First-principles data

HfSn3Se8 (P-3m1) by r2SCAN+rVV10 (remark: doubtful: it includes the strain energy of another functional's geometry) → heat of formation -0.7 eV per atom
Zr$_3$Ti$_3$Mn$_2$CoPd$_3$ (#35) by HSE06 → heat of formation -0.2 eV per atom
Zn3SeC3 (P-6m2) by HSE06 → heat of formation 0.7 eV per atom
Au$_2$TiAl (#225) by r2SCAN → heat of formation -0.5 eV per atom
Zn$_3$InO$_4$ (#121) by HSE06 (remark: doubtful: it includes the strain energy of another functional's geometry) → heat of formation -1.4 eV per atom
LaYSbSe (P2/m) by LDA → heat of formation -1.6 eV per atom
TiTaCuC (R3m) by TM → heat of formation -0.4 eV per atom
Mo$_3$S$_5$Te (#156) by r2SCAN+rVV10 → heat of formation -0.7 eV per atom
MgScIrPb (#216) by PBEsol → heat of formation -0.3 eV per atom
NbRuPtPd (#47) by r2SCAN → heat of formation -0.4 eV per atom
Li3MgLa2Pd4 (C222) by PET-MAD-S 1.6 (machine-learned potential) → heat of formation -0.6 eV per atom
YInS2 (R-3m) by SOGGA → heat of formation -1.4 eV per atom
TiSn (#191) by PBEsol → heat of formation -0.3 eV per atom
BeCd$_2$Zn$_5$S$_8$ (#160) by PBEsol → heat of formation -0.8 eV per atom
HfGeO$_4$ (#65) by rSCAN → heat of formation -2.8 eV per atom
Zr$_3$S$_2$Se$_4$ (#146) by r2SCAN+D3(BJ) → heat of formation -1.7 eV per atom